Relaxed structures from a DFT study of these cases:
- GaCl3 adsorbed on a full inhibitor layer of butanethiol (bound by BuSH → C4H9S* + ½ H2; 5.6 per nm²) on bare TiN(100)
- the reaction [C4H9S]* + GaCl3 → Cl* + [C4H9S]GaCl2 at a full inhibitor layer of butanethiol (bound by BuSH → C4H9S* + ½ H2; 5.6 per nm²) on bare TiN(100)
- the reaction GaCl3 → GaCl2* + Cl* at a full inhibitor layer of butanethiol (bound by BuSH → C4H9S* + ½ H2; 5.6 per nm²) on bare TiN(100)
- GaCl3 adsorbed on a full inhibitor layer of butanethiol (bound by BuSH → C4H9S* + ½ H2; 5.6 per nm²), less one molecule per cell, on bare TiN(100)
- the reaction [C4H9S]* + GaCl3 → Cl* + [C4H9S]GaCl2 at a full inhibitor layer of butanethiol (bound by BuSH → C4H9S* + ½ H2; 5.6 per nm²), less one molecule per cell, on bare TiN(100)
- the reaction GaCl3 → GaCl2* + Cl* at a full inhibitor layer of butanethiol (bound by BuSH → C4H9S* + ½ H2; 5.6 per nm²), less one molecule per cell, on bare TiN(100)

They can include metastable forms and reference structures, such as a clean host or a free molecule. Learned potentials proposed many of the starting structures, and made any amorphous part.

A slab (C40Cl3GaH90N80S10Ti80), relaxed in r2SCAN+rVV10 with the first 80 atoms held:
304
Lattice="13.3585 0 0 0 13.3585 0 0 0 30" pbc="T T F"
N 0 0 6
N 6.679 0 6
Ti 4.676 0.668 6
Ti 11.355 0.668 6
N 2.672 1.336 6
N 9.351 1.336 6
Ti 0.668 2.004 6
Ti 7.347 2.004 6
N 5.343 2.672 6
N 12.023 2.672 6
Ti 3.34 3.34 6
Ti 10.019 3.34 6
N 1.336 4.008 6
N 8.015 4.008 6
Ti 6.011 4.676 6
Ti 12.691 4.676 6
N 4.008 5.343 6
N 10.687 5.343 6
Ti 2.004 6.011 6
Ti 8.683 6.011 6
N 0 6.679 6
N 6.679 6.679 6
Ti 4.676 7.347 6
Ti 11.355 7.347 6
N 2.672 8.015 6
N 9.351 8.015 6
Ti 0.668 8.683 6
Ti 7.347 8.683 6
N 5.343 9.351 6
N 12.023 9.351 6
Ti 3.34 10.019 6
Ti 10.019 10.019 6
N 1.336 10.687 6
N 8.015 10.687 6
Ti 6.011 11.355 6
Ti 12.691 11.355 6
N 4.008 12.023 6
N 10.687 12.023 6
Ti 2.004 12.691 6
Ti 8.683 12.691 6
Ti 0 0 8.112
Ti 6.679 0 8.112
N 4.676 0.668 8.112
N 11.355 0.668 8.112
Ti 2.672 1.336 8.112
Ti 9.351 1.336 8.112
N 0.668 2.004 8.112
N 7.347 2.004 8.112
Ti 5.343 2.672 8.112
Ti 12.023 2.672 8.112
N 3.34 3.34 8.112
N 10.019 3.34 8.112
Ti 1.336 4.008 8.112
Ti 8.015 4.008 8.112
N 6.011 4.676 8.112
N 12.691 4.676 8.112
Ti 4.008 5.343 8.112
Ti 10.687 5.343 8.112
N 2.004 6.011 8.112
N 8.683 6.011 8.112
Ti 0 6.679 8.112
Ti 6.679 6.679 8.112
N 4.676 7.347 8.112
N 11.355 7.347 8.112
Ti 2.672 8.015 8.112
Ti 9.351 8.015 8.112
N 0.668 8.683 8.112
N 7.347 8.683 8.112
Ti 5.343 9.351 8.112
Ti 12.023 9.351 8.112
N 3.34 10.019 8.112
N 10.019 10.019 8.112
Ti 1.336 10.687 8.112
Ti 8.015 10.687 8.112
N 6.011 11.355 8.112
N 12.691 11.355 8.112
Ti 4.008 12.023 8.112
Ti 10.687 12.023 8.112
N 2.004 12.691 8.112
N 8.683 12.691 8.112
Ti 4.663 0.652 10.222
Ti 11.375 0.675 10.226
N 2.674 1.338 10.248
Ti 7.367 2.004 10.222
Ti 3.33 3.353 10.216
N 10.682 5.339 10.248
Ti 1.993 6.018 10.237
Ti 8.682 6.012 10.218
Ti 4.663 7.321 10.221
Ti 11.368 7.338 10.231
Ti 0.666 8.664 10.226
Ti 7.314 8.672 10.239
Ti 3.327 10.02 10.238
Ti 10.035 10.022 10.22
Ti 6.031 11.369 10.221
Ti 12.695 11.353 10.234
Ti 2.018 12.702 10.216
Ti 8.679 12.692 10.234
N 6.684 0.007 10.258
N 9.361 1.333 10.289
Ti 0.679 1.996 10.254
N 5.344 2.666 10.261
N 12.031 2.68 10.26
Ti 10.026 3.329 10.265
N 1.329 4.011 10.265
N 8.005 4.015 10.283
Ti 5.964 4.687 10.257
Ti 12.693 4.698 10.255
N 3.984 5.345 10.253
N 6.669 6.666 10.259
N 13.354 6.68 10.263
N 2.671 8.015 10.256
N 9.342 8.022 10.268
N 12.029 9.346 10.257
N 5.33 9.355 10.273
N 1.333 10.689 10.278
N 8.021 10.673 10.265
N 4.015 12.01 10.279
N 10.689 12.029 10.258
N 0.012 13.354 10.277
N 11.42 0.692 12.239
N 7.379 2.046 12.249
N 3.358 3.323 12.213
N 8.707 6.05 12.228
N 4.698 7.329 12.235
N 10.085 10.043 12.249
N 6.08 11.388 12.238
N 2.065 12.694 12.228
N 4.691 0.647 12.264
Ti 5.316 2.677 12.279
Ti 1.372 3.995 12.33
N 5.861 4.646 12.296
N 12.664 4.677 12.293
Ti 10.674 5.354 12.34
N 1.947 6.04 12.269
N 11.328 7.343 12.274
N 7.254 8.635 12.284
N 0.715 8.691 12.253
N 3.273 9.999 12.302
N 12.633 11.325 12.288
N 8.632 12.651 12.274
Ti 9.348 1.297 12.402
N 0.718 1.991 12.376
Ti 12.007 2.679 12.399
N 9.997 3.331 12.409
Ti 8.029 4.024 12.382
Ti 6.631 6.631 12.374
Ti 2.683 8.02 12.361
Ti 9.316 8.029 12.365
Ti 12.037 9.333 12.382
Ti 5.338 9.383 12.385
Ti 1.318 10.712 12.403
Ti 8.038 10.664 12.364
Ti 4.031 12.007 12.408
Ti 10.708 12.034 12.375
Ti 0.048 13.342 12.401
Ti 6.694 0.022 12.451
Ti 2.693 1.318 12.51
Ti 3.871 5.379 12.748
Ti 13.337 6.71 12.675
S 7.511 5.513 14.462
S 8.908 9.415 14.455
S 5.034 10.84 14.489
S 0.951 12.193 14.536
S 10.405 13.267 14.491
Cl 2.521 4.356 14.61
S 3.707 7.243 14.554
S 13.001 8.559 14.593
S 6.89 1.1 14.655
S 3.426 1.258 14.743
Cl 10.618 5.605 14.763
S 12.522 2.796 14.851
Ga 13.009 5.166 14.915
H 6.956 8.204 15.227
H 8.481 12.081 15.321
H 5.783 4.117 15.473
H 2.951 10.08 15.452
H 12.534 10.953 15.622
C 7.649 8.929 15.668
C 9.468 12.32 15.724
H 1.238 1.385 15.774
H 10.423 2.115 15.793
C 6.432 4.937 15.803
C 3.981 10.174 15.809
H 10.001 11.372 15.829
C 13.077 11.874 15.843
H 12.366 12.699 15.783
H 5.248 13.21 15.836
H 1.817 6.489 15.867
H 7.079 9.835 15.893
H 11.305 7.549 15.983
H 4.37 9.17 15.993
H 11.238 9.295 16.025
C 6.228 0.234 16.113
C 2.26 1.327 16.148
H 5.796 5.782 16.076
C 2.682 7.117 16.059
C 11.92 8.442 16.066
C 11.237 2.74 16.16
H 2.314 8.128 16.247
H 10.854 3.747 16.306
H 6.862 12.734 16.337
H 2.393 0.338 16.59
H 7.779 3.549 16.747
H 8.804 7.441 16.712
H 1.987 3.313 16.95
C 8.3 8.389 16.93
H 8.747 0.536 17
H 5.518 2.034 17.013
C 7.325 4.52 16.973
H 3.494 11.913 16.979
H 8.157 5.23 17.055
H 3.781 5.565 17.067
C 4.06 10.983 17.091
C 9.382 13.008 17.071
C 2.502 2.389 17.218
Cl 13.155 5.225 17.164
C 3.49 6.607 17.243
C 0.351 11.841 17.226
C 6.107 1.161 17.311
H 3.566 2.636 17.297
H 4.423 7.183 17.31
H 0.127 7.655 17.302
H 9.078 9.086 17.259
H 1.056 11.008 17.297
H 5.1 11.269 17.276
H 10.374 0.006 17.355
H 12.067 1.149 17.353
C 11.84 2.216 17.45
C 12.718 8.423 17.36
H 0.935 12.75 17.379
H 13.235 9.373 17.503
H 7.09 1.541 17.608
H 12.79 2.722 17.623
H 6.543 7.463 17.746
H 7.887 11.669 17.876
C 7.286 8.207 18.052
H 2.522 9.857 18.099
H 4.441 0.138 18.171
H 5.721 3.821 18.24
H 6.735 9.146 18.196
H 12.029 10.882 18.198
H 9.539 11.188 18.195
C 8.874 12.059 18.154
C 6.592 4.48 18.308
H 11.232 7.221 18.325
C 3.549 10.187 18.288
C 12.672 11.755 18.342
H 12.013 12.625 18.28
H 4.143 9.271 18.377
C 5.439 0.453 18.484
H 0.982 1.494 18.459
H 9.96 1.989 18.491
H 6.197 5.476 18.526
C 1.989 1.907 18.577
C 10.927 2.48 18.641
H 1.928 5.987 18.581
C 2.744 6.712 18.572
C 11.813 8.121 18.551
H 10.72 3.556 18.681
H 2.274 7.697 18.65
H 11.083 8.931 18.682
H 5.987 12.889 18.703
H 2.614 1.079 18.93
H 8.546 6.89 19.22
H 7.883 3.025 19.271
H 1.245 3.797 19.32
C 7.501 4.033 19.445
C 7.941 7.788 19.36
H 8.186 0.252 19.507
H 8.366 4.693 19.534
H 3.027 11.885 19.535
C 8.811 12.715 19.526
H 4.799 2.22 19.57
C 1.957 3.021 19.612
C 3.61 10.963 19.595
H 2.936 3.498 19.709
H 4.138 5.509 19.724
H 13.264 7.051 19.738
H 8.605 8.574 19.73
C 13.316 11.714 19.721
C 5.33 1.284 19.753
C 3.66 6.49 19.767
H 4.457 7.24 19.797
C 12.594 7.907 19.84
H 0.645 10.87 19.808
H 4.639 11.238 19.84
H 11.803 0.969 19.936
H 0.533 12.625 19.907
H 9.807 13.018 19.858
C 11.546 2.032 19.957
H 7.203 7.577 20.137
H 13.203 8.78 20.085
H 6.313 1.536 20.154
H 12.466 2.585 20.158
H 8.4 12.038 20.278
H 6.978 4.033 20.403
H 3.215 10.373 20.425
H 4.784 0.742 20.528
H 12.569 11.621 20.512
H 1.671 2.649 20.598
H 3.109 6.55 20.708
H 11.929 7.717 20.685
H 10.867 2.193 20.797

A slab (C40Cl3GaH90N80S10Ti80), relaxed in r2SCAN+rVV10 with the first 80 atoms held:
304
Lattice="13.3585 0 0 0 13.3585 0 0 0 30" pbc="T T F"
N 0 0 6
N 6.679 0 6
Ti 4.676 0.668 6
Ti 11.355 0.668 6
N 2.672 1.336 6
N 9.351 1.336 6
Ti 0.668 2.004 6
Ti 7.347 2.004 6
N 5.343 2.672 6
N 12.023 2.672 6
Ti 3.34 3.34 6
Ti 10.019 3.34 6
N 1.336 4.008 6
N 8.015 4.008 6
Ti 6.011 4.676 6
Ti 12.691 4.676 6
N 4.008 5.343 6
N 10.687 5.343 6
Ti 2.004 6.011 6
Ti 8.683 6.011 6
N 0 6.679 6
N 6.679 6.679 6
Ti 4.676 7.347 6
Ti 11.355 7.347 6
N 2.672 8.015 6
N 9.351 8.015 6
Ti 0.668 8.683 6
Ti 7.347 8.683 6
N 5.343 9.351 6
N 12.023 9.351 6
Ti 3.34 10.019 6
Ti 10.019 10.019 6
N 1.336 10.687 6
N 8.015 10.687 6
Ti 6.011 11.355 6
Ti 12.691 11.355 6
N 4.008 12.023 6
N 10.687 12.023 6
Ti 2.004 12.691 6
Ti 8.683 12.691 6
Ti 0 0 8.112
Ti 6.679 0 8.112
N 4.676 0.668 8.112
N 11.355 0.668 8.112
Ti 2.672 1.336 8.112
Ti 9.351 1.336 8.112
N 0.668 2.004 8.112
N 7.347 2.004 8.112
Ti 5.343 2.672 8.112
Ti 12.023 2.672 8.112
N 3.34 3.34 8.112
N 10.019 3.34 8.112
Ti 1.336 4.008 8.112
Ti 8.015 4.008 8.112
N 6.011 4.676 8.112
N 12.691 4.676 8.112
Ti 4.008 5.343 8.112
Ti 10.687 5.343 8.112
N 2.004 6.011 8.112
N 8.683 6.011 8.112
Ti 0 6.679 8.112
Ti 6.679 6.679 8.112
N 4.676 7.347 8.112
N 11.355 7.347 8.112
Ti 2.672 8.015 8.112
Ti 9.351 8.015 8.112
N 0.668 8.683 8.112
N 7.347 8.683 8.112
Ti 5.343 9.351 8.112
Ti 12.023 9.351 8.112
N 3.34 10.019 8.112
N 10.019 10.019 8.112
Ti 1.336 10.687 8.112
Ti 8.015 10.687 8.112
N 6.011 11.355 8.112
N 12.691 11.355 8.112
Ti 4.008 12.023 8.112
Ti 10.687 12.023 8.112
N 2.004 12.691 8.112
N 8.683 12.691 8.112
Ti 4.669 0.643 10.225
Ti 11.369 0.662 10.236
Ti 7.354 1.995 10.218
Ti 3.312 3.328 10.222
N 1.325 4 10.249
Ti 6 4.68 10.223
Ti 1.981 6.011 10.221
Ti 8.689 6.013 10.219
N 13.348 6.681 10.23
Ti 11.346 7.325 10.222
Ti 4.665 7.355 10.21
Ti 0.688 8.682 10.23
Ti 7.327 8.67 10.232
N 12.024 9.349 10.235
Ti 3.331 10.018 10.236
Ti 10.017 10.046 10.21
Ti 6.035 11.375 10.228
Ti 12.692 11.374 10.222
N 10.689 12.031 10.247
Ti 2.022 12.694 10.228
Ti 8.686 12.68 10.229
N 6.688 0.004 10.256
N 2.674 1.334 10.263
N 9.36 1.338 10.267
Ti 0.672 1.987 10.269
N 5.337 2.664 10.253
N 12.027 2.666 10.27
Ti 10.032 3.349 10.263
N 8.012 4.01 10.266
Ti 12.689 4.665 10.259
N 3.992 5.343 10.263
N 10.689 5.338 10.253
N 6.674 6.669 10.261
N 2.668 8.012 10.274
N 9.344 8.025 10.258
N 5.337 9.361 10.269
N 1.335 10.687 10.267
N 8.016 10.675 10.27
N 4.018 12.007 10.293
N 0.011 13.355 10.286
N 5.907 4.633 12.249
N 8.712 6.053 12.246
N 4.713 7.353 12.229
Ti 12.017 9.363 12.217
N 10.069 10.051 12.248
N 6.088 11.392 12.246
N 2.062 12.702 12.237
N 4.709 0.646 12.275
N 11.385 0.67 12.302
Ti 9.345 1.327 12.292
N 7.366 2.04 12.275
Ti 5.326 2.669 12.258
N 3.343 3.354 12.291
Ti 1.338 3.991 12.342
Ti 3.975 5.367 12.342
N 1.967 6.005 12.25
Ti 13.351 6.701 12.325
N 11.338 7.374 12.309
N 7.261 8.638 12.275
N 3.276 9.982 12.297
N 12.648 11.328 12.258
N 8.683 12.663 12.291
N 0.695 1.973 12.39
Ti 12.008 2.664 12.402
N 9.995 3.335 12.383
Ti 8.008 4.019 12.37
N 12.681 4.675 12.354
Ti 10.687 5.352 12.361
Ti 6.665 6.639 12.369
Ti 2.686 7.986 12.413
Ti 9.328 8.024 12.356
N 0.67 8.705 12.365
Ti 5.336 9.354 12.384
Ti 1.338 10.668 12.406
Ti 8.043 10.655 12.367
Ti 4.043 12.008 12.432
Ti 0.029 13.31 12.376
Ti 6.708 0.017 12.485
Ti 2.692 1.322 12.509
Ti 10.68 12.039 12.478
S 7.476 5.325 14.447
S 8.904 9.291 14.482
S 5.063 10.738 14.491
S 3.781 7.001 14.595
S 1.135 11.9 14.555
S 7.062 0.867 14.711
S 3.482 1.205 14.747
Cl 1.602 4.119 14.747
S 10.763 12.753 14.743
Cl 10.537 5.519 14.824
S 0.072 6.932 14.787
H 11.219 7.894 14.811
H 12.542 9.076 14.819
S 12.132 2.633 15.015
H 6.728 8.462 15.167
C 12.166 8.147 15.275
H 2.974 9.916 15.363
H 5.363 4.654 15.47
Ga 12.759 4.818 15.46
C 7.711 8.555 15.643
H 12.518 10.986 15.579
H 1.288 1.642 15.684
H 10.082 1.622 15.653
H 9.935 3.38 15.693
H 6.664 3.46 15.687
C 6.425 4.527 15.704
H 8.823 11.711 15.682
C 3.976 10.064 15.778
H 8.067 7.544 15.852
C 0.187 11.135 15.914
H 5.404 12.992 15.887
C 10.569 2.541 15.975
H 4.381 9.08 16.022
C 2.246 1.306 16.081
H 2.084 6.108 16.074
H 0.637 10.156 16.114
C 9.828 11.907 16.056
C 2.843 6.873 16.165
H 10.291 10.934 16.238
C 6.397 13.343 16.159
H 2.321 7.827 16.278
H 2.116 0.271 16.393
H 7.02 12.471 16.372
H 7.125 10.327 16.706
C 12.004 8.343 16.782
H 3.48 11.908 16.772
H 9.93 7.827 16.916
C 7.643 9.385 16.918
H 11.816 9.406 16.95
H 13.133 12.98 16.927
H 2.761 3.199 16.99
C 6.805 5.169 17.038
C 3.946 10.946 17.015
H 9.252 0.312 17.126
H 5.729 1.797 17.057
H 7.894 5.306 17.059
H 6.378 6.172 17.075
H 8.658 9.647 17.226
C 0.219 12.005 17.164
C 6.327 0.927 17.345
C 2.671 2.146 17.274
H 4.116 5.594 17.325
H 10.995 6.502 17.322
H 12.946 8.114 17.295
H 4.972 11.167 17.325
C 9.795 12.743 17.323
C 3.676 6.592 17.398
C 10.858 7.576 17.435
H 1.26 12.199 17.437
C 10.889 2.549 17.464
H 4.507 7.297 17.473
H 7.329 1.305 17.572
H 3.657 1.826 17.623
Cl 13.161 5.058 17.628
H 10.815 13.028 17.59
H 11.699 3.246 17.663
H 11.264 1.569 17.768
H 5.946 8.383 17.763
H 2.196 10.015 17.857
H 0.664 2.279 18.027
H 9.335 3.927 17.982
C 6.96 8.656 18.067
H 11.837 11.155 18.108
H 8.89 2.253 18.234
H 6.865 3.391 18.225
C 3.216 10.271 18.17
H 8.132 11.733 18.227
C 9.715 2.963 18.339
H 5.323 4.21 18.294
C 6.406 4.379 18.275
H 7.49 7.716 18.25
C 1.653 1.998 18.403
H 3.711 9.319 18.39
C 12.873 11.388 18.367
H 4.705 13.323 18.371
C 9.151 12.018 18.496
C 5.726 0.288 18.592
H 2.037 5.909 18.602
H 2.263 7.634 18.642
H 13.343 10.43 18.619
H 1.587 0.941 18.685
C 2.805 6.682 18.652
H 9.684 11.078 18.682
H 6.284 12.738 18.847
C 10.747 7.909 18.916
H 10.607 8.982 19.076
H 6.371 10.407 19.211
H 2.729 12.098 19.239
H 12.456 13.279 19.349
H 2.067 3.891 19.364
H 9.905 7.39 19.379
H 11.655 7.611 19.447
C 6.899 9.461 19.357
C 3.174 11.118 19.434
H 8.6 0.434 19.611
H 5.124 2.124 19.575
C 1.992 2.834 19.628
C 6.856 5.078 19.551
H 7.941 5.215 19.551
H 6.399 6.065 19.645
C 12.896 12.306 19.583
H 7.9 9.693 19.726
C 5.711 1.229 19.79
C 10.121 3.081 19.802
H 4.18 11.29 19.823
C 9.126 12.849 19.769
H 10.866 3.87 19.93
C 3.59 6.555 19.947
H 0.559 12.486 19.923
H 4.093 5.587 20.012
H 4.357 7.332 20.025
H 6.72 1.557 20.052
H 2.944 2.527 20.067
H 6.375 8.908 20.141
H 10.137 13.089 20.104
H 10.563 2.149 20.162
H 2.589 10.635 20.219
H 1.224 2.74 20.399
H 9.267 3.313 20.442
H 6.591 4.502 20.441
H 12.34 11.874 20.417
H 8.621 12.32 20.58
H 5.278 0.747 20.669
H 2.936 6.645 20.816

A slab (C36ClH81N80S9Ti80), relaxed in r2SCAN+rVV10 with the first 80 atoms held:
287
Lattice="13.3585 0 0 0 13.3585 0 0 0 30" pbc="T T F"
N 0 0 6
N 6.679 0 6
Ti 4.676 0.668 6
Ti 11.355 0.668 6
N 2.672 1.336 6
N 9.351 1.336 6
Ti 0.668 2.004 6
Ti 7.347 2.004 6
N 5.343 2.672 6
N 12.023 2.672 6
Ti 3.34 3.34 6
Ti 10.019 3.34 6
N 1.336 4.008 6
N 8.015 4.008 6
Ti 6.011 4.676 6
Ti 12.691 4.676 6
N 4.008 5.343 6
N 10.687 5.343 6
Ti 2.004 6.011 6
Ti 8.683 6.011 6
N 0 6.679 6
N 6.679 6.679 6
Ti 4.676 7.347 6
Ti 11.355 7.347 6
N 2.672 8.015 6
N 9.351 8.015 6
Ti 0.668 8.683 6
Ti 7.347 8.683 6
N 5.343 9.351 6
N 12.023 9.351 6
Ti 3.34 10.019 6
Ti 10.019 10.019 6
N 1.336 10.687 6
N 8.015 10.687 6
Ti 6.011 11.355 6
Ti 12.691 11.355 6
N 4.008 12.023 6
N 10.687 12.023 6
Ti 2.004 12.691 6
Ti 8.683 12.691 6
Ti 0 0 8.112
Ti 6.679 0 8.112
N 4.676 0.668 8.112
N 11.355 0.668 8.112
Ti 2.672 1.336 8.112
Ti 9.351 1.336 8.112
N 0.668 2.004 8.112
N 7.347 2.004 8.112
Ti 5.343 2.672 8.112
Ti 12.023 2.672 8.112
N 3.34 3.34 8.112
N 10.019 3.34 8.112
Ti 1.336 4.008 8.112
Ti 8.015 4.008 8.112
N 6.011 4.676 8.112
N 12.691 4.676 8.112
Ti 4.008 5.343 8.112
Ti 10.687 5.343 8.112
N 2.004 6.011 8.112
N 8.683 6.011 8.112
Ti 0 6.679 8.112
Ti 6.679 6.679 8.112
N 4.676 7.347 8.112
N 11.355 7.347 8.112
Ti 2.672 8.015 8.112
Ti 9.351 8.015 8.112
N 0.668 8.683 8.112
N 7.347 8.683 8.112
Ti 5.343 9.351 8.112
Ti 12.023 9.351 8.112
N 3.34 10.019 8.112
N 10.019 10.019 8.112
Ti 1.336 10.687 8.112
Ti 8.015 10.687 8.112
N 6.011 11.355 8.112
N 12.691 11.355 8.112
Ti 4.008 12.023 8.112
Ti 10.687 12.023 8.112
N 2.004 12.691 8.112
N 8.683 12.691 8.112
Ti 4.66 0.648 10.238
Ti 11.353 0.67 10.22
Ti 0.659 1.991 10.219
Ti 7.346 2.011 10.222
N 12.019 2.667 10.247
Ti 3.35 3.309 10.234
Ti 10.04 3.366 10.241
N 1.332 3.995 10.242
Ti 12.657 4.648 10.207
Ti 5.996 4.672 10.236
Ti 2.013 6.002 10.202
Ti 8.7 6.013 10.228
N 13.352 6.682 10.237
Ti 11.325 7.344 10.201
Ti 4.683 7.351 10.233
Ti 0.695 8.712 10.224
Ti 7.346 8.676 10.237
N 12.028 9.354 10.234
Ti 3.324 10.007 10.238
Ti 10.02 10.055 10.215
Ti 6.029 11.365 10.237
Ti 12.688 11.369 10.22
N 10.689 12.036 10.244
Ti 8.695 12.673 10.235
N 0.008 13.356 10.248
N 6.685 0.004 10.271
N 2.667 1.321 10.261
N 9.351 1.344 10.251
N 5.345 2.657 10.273
N 8.016 4.017 10.272
N 4.001 5.338 10.261
N 10.688 5.35 10.264
N 6.682 6.669 10.274
N 2.674 8.001 10.269
N 9.345 8.031 10.27
N 5.342 9.354 10.267
N 1.334 10.691 10.256
N 8.018 10.68 10.279
N 4.013 12.003 10.287
Ti 2.02 12.675 10.259
Ti 1.321 3.984 12.237
N 1.921 5.965 12.218
Ti 13.345 6.679 12.211
Ti 12.034 9.369 12.223
N 10.077 10.067 12.235
N 4.647 0.623 12.292
N 11.358 0.675 12.259
Ti 9.354 1.344 12.252
N 0.65 1.991 12.291
N 7.396 2.049 12.257
Ti 5.355 2.633 12.332
N 3.345 3.349 12.337
N 5.926 4.634 12.268
N 12.701 4.681 12.285
N 8.743 6.06 12.259
N 4.728 7.366 12.299
N 11.364 7.401 12.266
N 7.285 8.644 12.285
N 3.284 9.964 12.274
N 6.077 11.389 12.268
N 12.677 11.363 12.288
Ti 0.006 13.35 12.251
Ti 6.692 0.009 12.43
N 10.02 3.355 12.38
Ti 8.018 4.04 12.382
Ti 3.983 5.343 12.367
Ti 6.681 6.648 12.38
Ti 2.672 7.972 12.363
Ti 9.352 8.033 12.392
N 0.659 8.652 12.361
Ti 5.352 9.345 12.395
Ti 8.047 10.662 12.385
Ti 4.018 11.981 12.365
N 2.013 12.682 12.401
N 8.69 12.688 12.361
Ti 2.681 1.338 12.497
Ti 12.028 2.664 12.51
Ti 10.72 5.378 12.45
Ti 1.322 10.659 12.505
Ti 10.682 12.061 12.556
S 7.511 5.332 14.498
S 3.403 6.57 14.504
S 8.985 9.317 14.501
S 5.12 10.555 14.547
S 6.606 1.135 14.614
H 12.156 9.84 14.644
H 1.155 5.683 14.705
Cl 11.017 5.848 14.739
S 2.688 1.937 14.788
S 12.246 2.526 14.821
S 1.049 10.704 14.848
S 10.922 12.502 14.845
H 10.048 3.495 14.958
H 5.322 4.412 14.996
H 13.334 8.543 15.024
H 0.849 0.41 15.098
H 6.912 8.307 15.22
C 13.037 9.572 15.255
H 10.055 1.783 15.42
C 2.044 5.702 15.353
H 3.225 9.328 15.391
C 10.575 2.738 15.535
H 2.353 4.663 15.498
H 8.629 12.086 15.487
H 4.715 13.316 15.522
C 6.246 4.578 15.564
C 1.739 0.663 15.683
C 7.875 8.512 15.702
H 2.348 13.116 15.743
C 4.174 9.656 15.816
C 5.682 0.269 15.925
H 6.631 3.6 15.855
H 8.336 7.549 15.935
C 9.581 12.114 16.024
H 4.751 8.76 16.061
H 6.237 12.719 16.172
H 9.786 11.105 16.385
H 5.536 6.394 16.462
H 1.354 7.368 16.538
H 10.74 8.742 16.456
C 1.699 6.338 16.69
C 12.637 9.713 16.718
H 7.148 10.264 16.719
H 9.144 0.699 16.831
H 8.941 4.456 16.816
C 5.986 5.448 16.783
H 13.073 5.533 16.848
H 3.314 11.365 16.774
H 4.86 2.006 16.856
H 12.265 10.732 16.876
H 0.761 2.067 16.972
C 10.635 3.168 16.991
H 11.996 7.681 17.037
C 7.699 9.348 16.962
C 3.937 10.507 17.049
C 1.304 1.121 17.063
C 5.498 1.162 17.139
H 11.35 3.991 17.088
C 11.589 8.692 17.145
H 12.883 13.295 17.065
C 9.537 13.099 17.181
H 8.533 2.836 17.345
H 4.135 4.487 17.334
H 6.942 5.696 17.257
H 2.608 6.407 17.298
H 0.174 9.612 17.343
H 8.681 9.66 17.326
H 6.467 1.583 17.437
C 0.64 5.533 17.434
H 4.887 10.911 17.415
C 9.266 3.642 17.472
H 0.96 4.486 17.489
H 10.552 13.288 17.549
H 11.004 2.347 17.616
C 0.401 0.076 17.71
H 2.183 1.313 17.69
H 6.013 8.255 17.747
H 0.916 12.467 17.723
C 5.086 4.766 17.806
H 2.313 9.306 17.77
H 7.666 12.359 17.951
H 3.943 13.314 18.007
H 5.554 3.828 18.12
C 6.997 8.592 18.083
C 3.249 9.721 18.159
C 4.88 0.427 18.323
H 7.565 7.682 18.308
C 8.668 12.594 18.328
H 3.872 8.862 18.432
C 11.121 8.921 18.575
H 5.541 12.966 18.63
H 10.68 9.916 18.686
H 9.076 11.65 18.705
C 0.389 6.072 18.834
H 4.346 6.575 18.756
H 0.11 7.128 18.803
C 9.278 4.115 18.918
H 10.371 8.186 18.875
H 9.958 4.962 19.041
C 4.832 5.635 19.03
C 13.325 0.459 19.117
H 8.119 1.179 19.122
H 12.782 1.409 19.114
H 3.925 2.146 19.238
H 8.284 4.435 19.244
H 6.304 10.351 19.15
H 2.32 11.411 19.152
H 12.943 5.53 19.336
H 11.952 8.858 19.282
C 6.852 9.426 19.349
C 2.972 10.567 19.394
C 8.567 0.243 19.465
C 4.617 1.345 19.509
H 5.772 5.889 19.528
H 1.287 5.988 19.451
H 9.61 3.323 19.594
H 12.671 13.059 19.555
H 0.829 0.577 19.778
H 4.195 5.128 19.757
H 7.83 9.703 19.75
H 3.899 10.976 19.804
H 9.557 0.48 19.863
H 5.543 1.813 19.855
H 6.312 8.881 20.126
H 2.487 9.984 20.179
H 4.185 0.798 20.349
H 7.957 13.22 20.287
